Computed values

At the r2SCAN on r2SCAN+rVV10 geometries level, the adsorbed product of the step O-SiMe3* + AlMe3 → O-AlMe2* + SiMe4 (earlier: SiMe3(NMe2) binds at O-H and loses NMe2 as HNMe2) on α-cristobalite SiO2(101) with 4.9 single silanols per nm² (coverage 0.61 per nm²) (remark: the product may have lower forms) shows a shift of the vacuum level by the adsorbate (relative to the adsorbate-free surface) of -0.03 eV.